DFT results

| crystal | symmetry | method | result |
|---|---|---|---|
| BaHg2CdS4 | I222 | G0W0@r2SCAN | computed G0W0 band gap 2.65 eV |
| Cl–Si(O)(O)–CH2–Si–OH dimers at +0.5% strain | - | DFT-PBE | strain and steric energy 0.80 eV per dimer; ionisation energy 4.49 eV |
| ThCr2Si2-type SrCo2Si2 | - | DFT-r2SCAN | formation energy -0.46 eV per atom |
| ilmenite-type TlSbO3 | - | r2SCAN+rVV10 | formation energy -1.43 eV per atom |